First-principles data

In the lab, NbC (Fm-3m) shows a bulk modulus of 311 GPa (NaCl type). We ran DFT (PBEsol) on rock-salt NbC (space group Fm-3m) and found that its compression modulus is 322 GPa.
We ran DFT (PBEsol) on RbTa2O5 (space group Cmmm) and found that its average volume per atom is 12.6 Å³/atom.
When PdAu (space group R-3m) (-0.5% biaxial strain in the (0001) plane) is calculated with EAM (force field), the average volume per atom is 15.8 Å³/atom.
When Fe0.60Ni0.40 (alloy, Fm-3m) is measured, the shear modulus is 72 GPa (paramagnetic-state modulus). When Fe3Ni2 (space group Fmmm) is calculated with MACE-MPA-0 (machine-learned potential), the GH is 54.76 GPa, the Hill-averaged Young's modulus is 149.8 GPa, the Voigt-Reuss-Hill Poisson ratio ν_VRH is 0.368, the aggregate compressional wave velocity VP is 5.677 km s⁻¹, the polycrystalline shear wave velocity is 2.594 km s⁻¹ and the elastic Debye temperature θD is 384.2 K.
We ran DFT (PBE) on an ultrathin sheet of GeSSe (-1.2% in-plane uniaxial strain perpendicular to the shortest lattice vector) and found that its avg. NN distance rNN is 2.476 Å, its thickness between the outermost atoms is 2.920 Å, its shortest Se–neighbor distance in the first coordination shell is 2.548 Å, its largest Se–ligand distance in the first coordination shell is 2.557 Å and its transverse in-plane strain ε_trans is 0.522 %.
When SnSi5C2Ge4 (space group Cm) is calculated with DFT (LDA), the ΔEf is 0.25 eV atom⁻¹.
We ran DFT (PBE) on Al4PAs3 (space group R3m) (on the lattice of Ga4PAs3) and found that its avg. NN distance rNN is 2.447 Å and its Al-site bond length averaged over the 4 nearest neighbours is 2.463 Å.
We ran DFT (PBE) on ordered Sr0.5Ca0.5HfO3 (space group Fm-3m) (remark: doubtful: it includes the strain energy of another functional's geometry) and found that its ΔEf is -3.22 eV atom⁻¹.